Calculated properties

We ran LAK ΔSCF on r2SCAN geometries on a Hf atom (bonded to 1 C at 2.00 Å and 5 O at 2.11 to 2.36 Å; bonded to the added C; 3.6 Å into the amorphous HfO2 from the electrode's outer plane) at C on O's site (2.1 Å into the amorphous HfO2 from the electrode's outer plane) in a stack of a-HfO2/a-SiO2 between TiN(001) electrodes with 1.7 extra O atoms per nm² (remark: atoms' shifts narrowly missed their lab check; one small model of the interface; includes a wider rearrangement of the stack; the oxide's binding energies are probably too high) and found that its EB^F(Hf 4f, solid) − EB^V(Hf 4f, HfF4 gas) is -8.99 eV.
When single Au atom on suspended h-BN monolayer with a tetravacancy centred on one N whose 6 edge atoms are each terminated by one H (as adsorbed, periodic sheet model with 74 atoms) is calculated with r2SCAN+rVV10, the absolute HOMO level on the vacuum scale, atom side is -5.59 eV and the energy of the lowest unoccupied state referenced to the atom-side vacuum level is -4.22 eV.
When a near-interface Si dangling-bond defect backed by one N and two C at nitrided SiO2 on 4H-SiC(11-20) (0.6 Å into the 4H-SiC from interface 1, total charge 0, reaction: Si• + NH3 → Si-NH2 + H) is calculated with LC-ωPBE (remark: one path at one site in one model; the bonds that change differ from those named; not checked against measurements), the ETS − EIS is 1.37 eV, the Ea,rev is 0.54 eV and the total-energy change from initial to final state is 0.84 eV.
We ran DD-RSH-CAM on the point defect Zn_Ce in ceria (cerium(IV) oxide) (Fm-3m, #225) and found that its most positive thermodynamically stable charge state is 4 e and its minimum stable charge state is -2 e.
When CF3-adsorbed α-quartz SiO2 (0001) surface, 9.7 geminal silanol groups/nm² (molecular adsorption, coverage 0.70 nm⁻²) is calculated with ωB97M-V//r2SCAN+rVV10 (remark: the same calculation in r2SCAN+rVV10 missed its lab check), the binding energy to the surface (negative if bound) is -0.21 eV.
When HfCl4 on the fluorinated α-Al2O3 (1-102) face with 8.2 on-top F and 8.2 bridging F per square nanometre (coverage 0.82 per nm², reacted: split into HfCl3 (on F) and Cl (on Al), 1 Hf-Cl bond opened) is calculated with HSE06-D3//r2SCAN+rVV10 (remark: not checked against measurements; the surface is metastable, as it has a lower form; other products may be lower), the reactive adsorption energy from the gas (negative if exothermic) is -2.21 eV.
When an In atom (bonded to 6 O; 3.89 Å from the defect) at interstitial H (charge -1; as H on metal; nearest metals In at 1.8 Å, In at 2.0 Å, In at 2.8 Å, In at 3.0 Å and In at 3.4 Å) in amorphous In-Ga-Zn oxide (In:Ga:Zn = 3:1:2) is calculated with r²SCAN (remark: such values missed their lab check, which had only other elements; a learned potential made the glass; usually not the lowest form at this charge; includes a lasting rearrangement of the glass), the quadrupole coupling constant C_Q of ¹¹⁵In is 182 MHz and the EFG tensor asymmetry is 0.80.
When P42/nmc tetragonal Hf0.5Zr0.5O2:(Y,H), Y on 3.12% of cation sites, H on 1.56% of anion sites (cell and ions relaxed to zero stress, single Zr16Hf15YO63H SQS cell) is calculated with r²SCAN (remark: the same calculation in r2SCAN+rVV10 missed its lab check; functionals disagree widely), the mean static k value at fixed strain is 81.4, the smallest principal static relative permittivity, strain-clamped is 18.0, the intermediate principal clamped static permittivity ε^S is 108.8 and the highest principal static k value at fixed strain is 117.3.
When tBuNH2 adsorbed on bare Ru(0001) (molecular adsorption, coverage 0.99 nm⁻²) is calculated with r2SCAN+rVV10 (remark: this method missed its lab check), the binding energy to the surface (negative if bound) is -1.64 eV.
We ran LAK + a wind-force scattering model on the hop of a single Hf impurity into an adjacent Rh vacancy in metallic rhodium (Fm-3m, #225) (2.69 Å hop along (0, 0.5, 0.5) in fractional coordinates) (remark: the same calculation in r2SCAN missed its lab check; its sign is often wrong in transition metals) and found that its wind effective valence times resistivity, K, with the current parallel to the atomic jump (negative sign for a wind force along the electron flow) is 61 micro-ohm cm.
When Ta in place of one Mo atom 0.7 Å below the stepped Mo(321) surface is calculated with rev-vdW-DF2 (remark: this method missed its lab check on pure metals), the Ta_Mo defect formation energy with chemical potentials from solid Ta and solid Mo is -0.47 eV and the segregation energy E_seg with respect to the same type of site at a depth of 4.0 Å (negative if this site is favoured) is 0.03 eV.
When the reaction SiH2Cl* → SiHCl* + H* (decomposition of an adsorbed fragment; the group's H moves to a surface Si atom that is three or more bonds from its site, and its Si atom bonds to a surface Si atom that is two bonds from its site) at the two atoms of one dimer (Si-SiH2Cl and Si-Cl) on otherwise clean Si(001)-(2×1) with one subsurface C atom directly below the reaction site (slab model with a 2.36 nm² lateral cell) is calculated with rev-vdW-DF2//r2SCAN+rVV10 (remark: r2SCAN+rVV10 missed its lab check on barriers), the activation energy is 0.92 eV.
When the addition MoOF4(g) + H2(g) → MoH(OH)F4(g) is calculated with PBE0-D3(BJ)//ωB97X-D3(BJ) (remark: not checked against measurements), the H(TS) − H(separated reactants) at 298 K on the singlet (S = 0) surface is 213.6 kJ mol⁻¹.
We ran harmonic transition-state theory on optB88-vdW//rev-vdW-DF2 on the reaction Ir(acac)(CO)2* + O* → Ir(acac)(CO)* + CO2* on Ir(111) (acac: acetylacetonate) (remark: the same calculation in rev-vdW-DF2 missed its lab check on barriers; the saddle is only one stage's, and another may be higher; DFT didn't follow the whole path) and found that its log10 of the site-normalized forward rate constant in s⁻¹ at unit coverages, 200 °C is -4.4, its log10 of the site-normalized forward rate constant in s⁻¹ at unit coverages, 300 °C is -1.6, its log10 of the site-normalized forward rate constant in s⁻¹ at unit coverages, 400 °C is 0.4 and its 300 °C reverse rate constant per site at unit coverages, log10(k/s⁻¹) is 1.9.
We ran PBEsol on HSE06 geometries on Li on Zn's site next to interstitial H in InGaZnO4 (P2/m) (Ga and Zn ordered in rows, charge +1, spin 1/2, about C1 symmetry, nucleus: Zn with 4 O at 1.93 to 1.98 Å, 2.53 Å from the atom with the most spin) and found that its eQV_zz/h (⁶⁷Zn) is -6.49 MHz and its spin-up minus spin-down electron count in the atom's Voronoi cell is 0.023 electrons.
When a stack of two antiparallel HfSe2 monolayers slipping from the AbC AcB to the AbC BaC stacking sequence (εxx = εyy = +2%, atomic planes listed from the bottom, A/B/C for anions and a/b/c for cations) is calculated with LDA (remark: not checked against measurements), the shear domain wall energy γDW from the Frenkel-Kontorova model is 0.623 eV/nm, the energy per unit length of a tensile strain soliton (FK model) is 0.952 eV/nm and the domain wall (DW) width (tensile type, Frenkel-Kontorova estimate) is 6.87 nm.
We ran r²SCAN on a Si dangling bond (backed by three Si) near the interface of HfO2/SiO2 on Si(001) (0.6 Å into the Si from interface 4, the lower (001) face of Si against SiO2, total charge 0, reaction: Si-F + H2O → Si-OH + HF) (remark: one path at one site in one model; not checked against measurements) and found that its initial-state energy relative to the isolated neutral passivated site and gas-phase H2O is 0.21 eV, its E(TS) w.r.t. isolated passivated site (q = 0) + gas-phase H2O is 1.54 eV and its product-state energy referenced to the isolated neutral passivated defect and gaseous H2O is 0.53 eV.
When the reaction O-H* + Zr(NMe2)4 → O-Zr(NMe2)3* + HNMe2 (first ligand exchange) on hydroxylated beta-Ga2O3 (010) surface with 5.8 terminal and 5.8 bridging OH groups per square nanometre (slab model with a 1.37 nm² lateral cell) is calculated with r2SCAN+rVV10 (remark: other bonds change too), the ZPVE correction to the barrier height, referenced to the path's starting point is -0.06 eV, the change in the transition-state energy on including ZPE, versus separated reactants is -0.03 eV and the change in the reaction energy on including ZPE, for separated reactants going to separated products is 0.02 eV.
When monolayer MoSe2 sandwiched between two WSe2 monolayers with the bottom-to-top stacking sequence AbA CaC AcA (stacking listed bottom to top, anions in uppercase, layers strained to a common in-plane lattice constant) is calculated with LDA (remark: not checked against measurements), the computed bandgap energy is 1.0 eV.
When an extra Al atom in amorphous SnO2 (charge +3, mean over cells) is calculated with r²SCAN (remark: a learned potential made the glass), the Bader charge of Al at the start of migration is 2.59 e, the M_tot at the migration IS is 0 μ_B, the minimum Al–neighbour separation at the beginning of the migration path is 1.80 angstrom and the initial-state strain energy of the glass matrix for migration is 4.29 eV.
We ran GGA-PBEsol on Al on Ta's site in a stack of amorphous HfO2 between TaN(001) electrodes with 4.8 more O per nm² (in the electrode's outer plane at interface 1, at a site bonded to 5 N + 1 O, 8.0×10¹³ per cm²) (remark: one site in one model; only its sign was checked against measurements) and found that its change in n-type Schottky barrier height, ΔSBH_n (positive with rising EWF) is 0.03 eV.
We ran HSE06 on r2SCAN geometries on an In atom (neighbours O at 2.13, 2.17, 2.17, 2.18, 2.21 and 2.31 Å; nearest metal Zn at 3.01 Å; 3.83 Å from the defect) at interstitial H (charge 0; as H on metal; nearest metals Zn at 1.7 Å, Zn at 2.0 Å, Ga at 2.6 Å, Ga at 3.3 Å and In at 3.3 Å) in a-In–Ga–Zn–O with cation ratio In:Ga:Zn = 1:1:2 (remark: a learned potential made the glass; the structure isn't a minimum in HSE06; this method's Ga and In couplings were 30 to 70% too small in two measured radicals; the isotropic part lacks core polarization; this form is never the stable one in HSE06) and found that its isotropic hyperfine constant A_iso of ¹¹⁵In is -90.9 MHz, its weakest principal hyperfine coupling to the indium-115 nucleus is -89.2 MHz, its middle eigenvalue of the In-115 hyperfine matrix (ordered by magnitude) is -90.7 MHz and its ¹¹⁵In hyperfine coupling tensor principal component (largest in magnitude) is -92.9 MHz.
We ran scalar-relativistic MP2 on an isolated system of one neutral zirconium atom and one neutral mercury atom (zero of energy at infinitely separated atoms, lowest electronic state obtained) (remark: not checked against measurements) and found that its energy relative to the separated atoms at R = 2.6 Å is 0.157 eV and its energy relative to the separated atoms at R = 2.8 Å is -0.073 eV.
When the point defect O_i in m-hafnium dioxide (spin state with total moment 0 μB for defect charge 0 and 1 μB for defect charge -1) is calculated with r²SCAN (remark: a lower electronic state was found; one charge is never the lowest (negative U); one vibration describes it poorly; from an extrapolated curve; such barriers missed their lab check, and real ones can be far lower), the Marcus activation energy for electron capture by the defect in charge state 0 is 0.00 eV.